- Si(100)-2×1 surface saturated with H–Si–Si–OH dimers, all oriented the same way within a row, N atom (in C11H24N3Zr; bonded to 2 C and Zr; accepting an H bond from O; one of 2 alike) of reacted ZrCp(NMe2)3 (turned into C11H24N3Zr (with H from the slab, on O)), coverage 0.85 per nm²: HSE06 ΔSCF on r2SCAN+rVV10 geometries (remark: its lab check passed, but had no case like this; other products may be lower) core-level N 1s binding energy (from the vacuum level of the adsorbate-free surface, calibrated to one measured line) 402.13 eV
- amorphous Al2O3 between TaN(001) electrodes, N atom (bonded to 5 Ta at 2.07 to 2.26 Å; in the electrode's outer plane) in a stack: PBEsol ΔSCF on r2SCAN geometries (remark: atoms' shifts narrowly missed their lab check; one small model of the interface; the stack has a lower, rebuilt form) core-level N 1s binding energy (from the Fermi level, calibrated to one measured line) 398.23 eV, core-level N 1s binding-energy shift (relative to the mean line inside the electrode) -0.03 eV, initial-state part of the N 1s shift (relative to the mean line inside the electrode) -0.03 eV, final-state (screening) part of the N 1s shift (relative to the mean line inside the electrode) 0.00 eV
- (101)-oriented α-cristobalite SiO₂ with a single-silanol surface concentration of 4.9 × 10¹⁴ cm⁻², N atom (in C7H13N2Zr; bonded to 2 H and Zr; accepting an H bond from O) of the adsorbed product of the step O-Zr(C5H5)(NMe2)2* + NH3 → O-Zr(C5H5)(NH2)(NMe2)* + HNMe2 (earlier: ZrCp(NMe2)3 binds at O-H and loses NMe2 as HNMe2), coverage 0.61 per nm²: HSE06 ΔSCF on r2SCAN+rVV10 geometries (remark: its lab check passed, but had no case like this; the product may have lower forms) core-level N 1s binding energy (from the vacuum level of the adsorbate-free surface, calibrated to one measured line) 403.38 eV
- p(2×1)-O/Mo(110) (0.5 ML, threefold hollow), N atom (in C2H6N; bonded to 2 C, and to 2 Mo of the surface) of the adsorbed product of the step Ti(NMe2)4 → Ti(NMe2)3* + NMe2*, coverage 0.89 per nm²: r2SCAN ΔSCF on r2SCAN+rVV10 geometries (remark: its lab check passed, but had no case like this; the product may have lower forms) core-level N 1s binding energy (from the Fermi level, calibrated to one measured line) 398.22 eV
- amorphous Al₂O₃ surface at a coverage of 7.2 F atoms per nm², N atom (bonded to 2 C and Si; one of 2 alike) of intact adsorbed SiH(NMe2)3, coverage 0.90 per nm²: HSE06 ΔSCF on r2SCAN+rVV10 geometries (remark: its lab check passed, but had no case like this; one small patch, and a learned potential made the glass; the surface is metastable, as it has a lower form) core-level N 1s binding energy (from the vacuum level of the adsorbate-free surface, calibrated to one measured line) 405.03 eV
- hydroxyl-covered monoclinic HfO₂(1̄11) with OH densities of 2.3 nm⁻² (terminal) and 2.3 nm⁻² (bridging), N atom (bonded to 2 C and Hf; one of 2 alike) of intact adsorbed Hf(NMe2)4, coverage 0.76 per nm²: HSE06 ΔSCF on r2SCAN+rVV10 geometries (remark: its lab check passed, but had no case like this; at best metastable, as a reacted form is lower) core-level N 1s binding energy (from the vacuum level of the adsorbate-free surface, calibrated to one measured line) 402.64 eV
- Ir(111) surface with a 1/4 ML (2×2) oxygen overlayer in fcc hollow sites, N atom (bonded to H and 2 Si; donating an H bond to O) of intact adsorbed SiMe3(NHSiMe3), coverage 0.98 per nm²: PBEsol ΔSCF on r2SCAN+rVV10 geometries (remark: its lab check passed, but had no case like this) core-level N 1s binding energy (from the Fermi level, calibrated to one measured line) 396.90 eV
- clean β-Si₃N₄(0001) slab, surface N atom (bonded to 2 Si, and to Si of the adsorbate; 0.2 Å below the adsorbate-free surface's top heavy atom) beside reacted SiH2Cl2 (split into ClH2Si (on N and Si) and Cl (on Si)), coverage 0.67 per nm²: HSE06 ΔSCF on r2SCAN+rVV10 geometries (remark: its lab check passed, but had no case like this; the surface is metastable, as it has a lower form; other products may be lower) core-level N 1s binding energy (from the vacuum level of the adsorbate-free surface, calibrated to one measured line) 403.64 eV, core-level N 1s binding-energy shift (relative to the substrate's own line) 0.98 eV